Computed values

Calculations on AsCaLi (No. 129) with MS-B86bl (remark: doubtful) yield a directionally averaged hole effective mass (harmonic mean) of 1.309 m_e.
With GGA-PBEsol, we obtain for STe2Zn3 (No. 44) (remark: doubtful) a directionally averaged hole effective mass (harmonic mean) of 0.214 m_e.
Calculations on B4CO4 (No. 82) with r²SCAN yield a directionally averaged hole effective mass (harmonic mean) of 1.694 m_e.
Calculations on GaInN6Sc4 (No. 10) with GGA-PBEsol (remark: doubtful) yield a directionally averaged hole effective mass (harmonic mean) of 0.409 m_e.
Calculations on Ba2SiS4 (P21/m) with r2SCAN+SOC (remark: doubtful) yield a directionally averaged hole effective mass (harmonic mean) of 0.794 m_e.
Calculations on CsF2I (No. 194) with PBEsol+D3(BJ) yield a directionally averaged hole effective mass (harmonic mean) of 1.732 m_e, a single-crystal elastic constant C11 of 21.92 GPa, a single-crystal elastic constant C12 of 14.25 GPa, a single-crystal elastic constant C13 of 14.66 GPa and a single-crystal elastic constant C33 of 20.58 GPa.
With GGA-PBEsol, we obtain for F5NaORb2Zr (No. 107) (remark: doubtful) a directionally averaged hole effective mass (harmonic mean) of 4.077 m_e.
Calculations on AuCuHgSe4Si (No. 82) with HISS yield a directionally averaged hole effective mass (harmonic mean) of 0.256 m_e.
Calculations on AlNbO6Pb2 (No. 123) with r²SCAN yield a directionally averaged hole effective mass (harmonic mean) of 0.484 m_e.
Calculations on CdK4N2 (No. 166) with GGA-PBEsol (remark: doubtful) yield a directionally averaged hole effective mass (harmonic mean) of 3.626 m_e.
With LDA, we obtain for Bi2CdHfO6 (No. 146) (remark: doubtful) a directionally averaged hole effective mass (harmonic mean) of 1.705 m_e.
Calculations on BaCa2Nb2O9Sr (No. 164) with r²SCAN (remark: doubtful) yield a directionally averaged hole effective mass (harmonic mean) of 1.979 m_e.
With r2SCAN+D3(BJ)-ATM, we obtain for BrHf2I3Se4 (No. 1) a directionally averaged hole effective mass (harmonic mean) of 2.062 m_e and an E_mix (ref. HfSe2I2 and HfSe2Br2, both C2/m) of 5.824 meV/atom.
Calculations on As2In7P5 (No. 160) with AK13 yield a directionally averaged hole effective mass (harmonic mean) of 0.277 m_e.
Calculations on MgZn4STe4 (I-4) with GGA-PBEsol yield a directionally averaged hole effective mass (harmonic mean) of 0.265 m_e, a Voigt–Reuss–Hill shear modulus of 21.88 GPa, a Hill-averaged Young's modulus of 57.42 GPa, a single-crystal elastic constant C11 of 75.07 GPa and a single-crystal elastic constant C12 of 35.86 GPa.
Calculations on FeRuGa6 (Pmn21) with r²SCAN yield a directionally averaged hole effective mass (harmonic mean) of 0.887 m_e, a highest zone-center phonon frequency of the computed cell of 336.1 cm^-1 and an E_mix (ref. FeGa3 and RuGa3, both P42/mnm) of 5.405 meV/atom.
Calculations on AgCd2GaTe4 (No. 121) with MS1 yield a directionally averaged hole effective mass (harmonic mean) of 0.172 m_e.
Calculations on Cs2K2CdP2 (R-3m) with optB88-vdW yield a directionally averaged hole effective mass (harmonic mean) of 1.327 m_e.
Calculations on MgSb4Si2Zn (No. 82) with TASK yield a directionally averaged hole effective mass (harmonic mean) of 0.184 m_e.
Calculations on ordered GaP0.2As0.8 (No. 44) with r²SCAN yield a directionally averaged hole effective mass (harmonic mean) of 0.175 m_e.
Calculations on GaInSTe2 (No. 9) with GGA-PBEsol yield a directionally averaged hole effective mass (harmonic mean) of 0.303 m_e, a Voigt–Reuss–Hill shear modulus of 14.11 GPa, a Hill-averaged Young's modulus of 34.89 GPa, a highest zone-center phonon frequency of the computed cell of 358.0 cm^-1, an E_mix (ref. Ga2STe2 and In2STe2, both Cc) of 2.187 meV/atom and a Poisson's ratio νH in the Hill approximation of 0.236.
Calculations on Cu3PS4 (No. 121) with r²SCAN yield a directionally averaged hole effective mass (harmonic mean) of 0.483 m_e.
Calculations on Cd8SeTe7 (P-42m) with N12 yield a directionally averaged hole effective mass (harmonic mean) of 0.141 m_e.
With GGA-PBEsol, we obtain for Ba3BiBrCaTe2 (No. 71) a directionally averaged hole effective mass (harmonic mean) of 0.282 m_e, a Voigt–Reuss–Hill shear modulus of 16.64 GPa, a Hill-averaged Young's modulus of 42.20 GPa, a highest zone-center phonon frequency of the computed cell of 148.8 cm^-1, a Poisson's ratio νH in the Hill approximation of 0.268 and a polycrystalline P-wave velocity of 3.152 km s⁻¹.